BrClLi2 in R-3m, #166, under +2.25% shear between [1-100] and [0001] | HSE06@PBE | calculated smallest direct gap: 6.099 eV
ZrNbNi2 in Pm | AM05 (remark: doubtful: it includes the strain energy of another functional's geometry) | energy of formation: -0.28 eV per atom
Al2GaP3 in P3m1, #156 | PBEsol | static permittivity: 11.2
Ga2SeTe, sheet, ε_biax = +3% in plane | revPBE (remark: doubtful) | ionization potential: 5.54 eV
CSTa2 in Amm2, #38, biaxial ε_∥ = +0.8%, (001) plane | PBEsol | longest distance from C to its first shell of neighbours: 2.299 Å | strain normal to the (001) plane: -0.895 %
LiVNCl in P-6m2 | PBEsol | density of states within about 0.2 eV of the Fermi level: 0.499 states/eV per atom | spin polarisation near the Fermi level: 28.37 % | largest spin moment on one atom: 0.662 μB
MnNiSb6 in C2/m | LDA (remark: doubtful: it includes the strain energy of another functional's geometry) | energy of formation: -0.02 eV per atom
Al2LaO6Y in R32, #155, biaxial ε_∥ = -1%, (10-10) plane | MACE-MPA-0 (machine-learned potential) | volume: 10.7 Å³ per atom
Ga2NP in P-4m2, #115 | PBE | energy of formation: -0.21 eV per atom
Ge6Si5Sn in Cm, #8, +1% [010] uniaxial strain, lateral dimensions fixed | PBEsol | mean distance to the nearest neighbour: 2.419 Å | shortest distance from Si to its first shell of neighbours: 2.380 Å | longest distance from Si to its first shell of neighbours: 2.449 Å
MgO2Zn in P3m1, #156, +1.5% [0001] uniaxial strain | PBEsol | mean transverse strain: -0.465 %
Ba3HfO9Ti2 in Pmm2, #25, -0.8% [010] uniaxial strain | PBE | volume: 13.8 Å³ per atom
GeSi2C3 in P63mc, on the lattice of SnSi2C3 | PET-OMat-S (machine-learned potential) | bulk modulus: 115 GPa
CoPdSe2Te2 in P2/m, #10 | PBEsol | energy of formation: -0.32 eV per atom
Fe2La in Fd-3m, #227, ferromagnetic (001) planes stacked antiferromagnetically | PBEsol | net moment: 0.00 μB per atom
AsBGaN in P-6m2, #187, +2% [11-20] uniaxial strain, lateral dimensions fixed | PET-OMAD-S+D3(BJ) (machine-learned potential) | lowest optical phonon at the zone centre (negative if imaginary): 37.52 cm⁻¹
Mo6Al7 in R-3m | EAM (force field) (remark: doubtful: it relaxed to a cell whose proportions differ from the given one's by over 8%) | lowest optical phonon at the zone centre (negative if imaginary): 87.37 cm⁻¹
CCrNTi in R3m, #160 | PBEsol (remark: not the ground state) | Drude plasma energy (along c): 4.803 eV | resistivity times mean free path, ρλ (mean over directions): 8.698 10⁻¹⁶ Ω m² | resistivity times mean free path, ρλ (in the basal plane): 9.098 10⁻¹⁶ Ω m² | resistivity times mean free path, ρλ (along c): 7.994 10⁻¹⁶ Ω m²
wurtzite zinc oxide in P6_3mc, #186, under +3.6% shear between [0001] and [11-20] | PBE | energy relative to the unstrained cell: 1.855 meV/atom | shear stress: 1.327 GPa
CuMoTi in F-43m, #216 | WC | density of states within about 0.2 eV of the Fermi level: 1.401 states/eV per atom | mean Fermi velocity: 1.878 10⁵ m/s | spin polarisation near the Fermi level: -6.41 % | largest spin moment on one atom: 1.005 μB
arsenic telluride (As2Te3), sheet, ε_biax = +1.6% in plane | PBE0@PBE | calculated smallest direct gap: 1.713 eV
AlGaIn2O6 in P-6m2, #187 | PBEsol | mean electron mass: 0.23 electron masses
AgAuBi2Cd2 in R3m, #160 | PBE | density: 9.907 g/cm³ | mean distance to the nearest neighbour: 2.952 Å | lattice constant a: 4.831 Å | lattice constant c: 23.58 Å | mean distance from the Bi site to its 4 nearest neighbours: 2.955 Å
magnesium tin nitride (MgSnN2) in P3m1, #156, in the MgGeN2 lattice | PET-OMat-S (machine-learned potential) | lowest optical phonon at the zone centre (negative if imaginary): 99.59 cm⁻¹
spinel CdCr2Se4 in Fd-3m | r2SCAN (remark: doubtful: it includes the strain energy of another functional's geometry) | energy of formation: -0.83 eV per atom
calcium titanate (CaTiO3) in P4mm, #99 | SCAN | calculated smallest direct gap: 3.437 eV [experiment: CaTiO3 (orthorhombic perovskite, Pnma): smallest direct gap 3.5 eV (Gamma-Gamma, approximate)]
WTiMo2Te8 in Cm | rev-vdW-DF2 | density of states within about 0.4 eV of the Fermi level: 0.445 states/eV per atom
Fe6Ga6Mg in P6/mmm, #191 | MACE-MPA-0 (machine-learned potential) | volume: 14.1 Å³ per atom
BaCaO6Ti2 in Amm2, #38, biaxial ε_∥ = -0.5%, (001) plane | PET-MAD-S 1.6 (machine-learned potential) | volume: 12.1 Å³ per atom
KLaHf2O6 in Amm2 | PBE | volume: 14.1 Å³ per atom
CuAlC2O6 in R-3, +1.5% biaxial strain in the (0001) plane, other dimensions held | HSE03 | calculated smallest direct gap: 3.320 eV
B2NP in P-3m1, #164, at p = 1 GPa | LDA | density of states within about 0.2 eV of the Fermi level: 0.097 states/eV per atom